Si in P63/mmc, hexagonal-diamond structure, in tension along [0001], other stresses relaxed by r²SCAN (remark: this method missed its lab check) -> ideal tensile strength σ_ideal at the first Cauchy stress maximum 21.4 GPa, normalised ideal strength σid/E 0.098
amorphous Si2N2O with 1.7 NH2, 3.4 OH and 3.4 NH per nm², etch step (*NH)(*O)SiF2 + HF(g) + NH3(g) → (*NH)SiF3 + *OH + NH3(g) (HF breaking the Si-O back bond, with NH3 as the proton's relay; once the site has reacted with 1 HF), at the Si that starts bonded to F at 1.58, F at 1.60, O at 1.62 and N at 1.68 Å, whose 1.62 Å bond breaks, 1.18 nm² cell by transition-state theory on HSE06-D3(BJ)//r2SCAN+rVV10 (remark: r2SCAN+rVV10 missed its lab check on barriers; a higher saddle may lie on the way; a proton is already shared or passed in the adsorbed state; its edge-sharing tetrahedra may be unusually reactive; one patch of a glass that a learned potential made; one site of one small amorphous model; the surface is metastable, as it has a lower form) -> log10 of the elementary-step rate constant in s⁻¹ from the adsorbed state at T = 25 °C -19.8, log10 of the elementary-step rate constant in s⁻¹ from the adsorbed state at T = 250 °C -6.5, log10 of the elementary-step rate constant in s⁻¹ from the adsorbed state at T = 600 °C 0.6
α-In2Se3-type GaInSeTe2 monolayer, atomic planes Te/Ga/Se/In/Te from bottom to top, polar form = fourfold metal below, reversed form = fourfold metal above, evaluated at the polar form's lattice by LDA (remark: not checked against measurements) -> VBM energy with the top-side vacuum level set to zero -4.979 eV, E_CBM − E_vac (top side) -4.310 eV
bixbyite In2O3 in Ia-3, #206, Bi replacing In, In site with C2 symmetry, charge state +2, free-carrier scattering neglected, defect concentration 1 × 10²⁰ cm⁻³ by r2SCAN + T-matrix and Boltzmann transport (remark: this method missed its lab check on dopants that give free carriers; the defect's scattering is probably a little low) -> kL (T = 200 K) 20.1 W/(m K), kL (T = 400 K) 9.06 W/(m K), kL (T = 600 K) 6.09 W/(m K)
the reaction CHNH2* → NH2* + CH* on Al-terminated D023-ZrAl3(110) by harmonic transition-state theory on RPBE//rev-vdW-DF2 -> decadic logarithm of the forward rate coefficient in s⁻¹ at 200 °C 6.8, decadic logarithm of the forward rate coefficient in s⁻¹ at 300 °C 8.0, decadic logarithm of the forward rate coefficient in s⁻¹ at 400 °C 8.9, log10 of the reverse rate constant in s⁻¹ at 300 °C, per site at unit coverages -7.5
amorphous InZnO_x (In/Zn = 2/1), O atom (bonded to 3 In and 1 Zn at 2.09 to 2.46 Å), defect-free, melt-quenched sample 7 by HSE06 on r2SCAN geometries (remark: such values missed their lab check; a learned potential made the glass) -> ¹⁷O C_Q 2.51 MHz
SiF3-CH2NH2 cluster (modelling a low-k film, as deposited or after a plasma) undergoing Si-C bond cleavage by HF in water, 3 additional explicit H₂O, etchant at 1 mol L⁻¹, associative reaction path by ωB97M-V/C-PCM//B3LYP-D4 (remark: this method missed its lab check; the change with temperature is unreliable) -> log10 of the Eyring rate constant per bond (s⁻¹) at 80 °C and 1 M etchant -4.7
SiH3CH3* dissociation to SiH2CH3* + H* over Br-precovered (8.8 nm⁻²), Si-terminated C54-TiSi2(111), surface cell area 1.36 nm² by harmonic transition-state theory on rev-vdW-DF2 (remark: this method missed its lab check on clean surfaces' barriers; the layer has a lower arrangement that the search missed; the surface itself rearranges; the search may have missed a lower arrangement of the layer; may include a further rebuilding of the surface; the layer is metastable) -> log10(reaction probability per collision from the gas) at 300 °C, site blocking by the layer ignored -9.8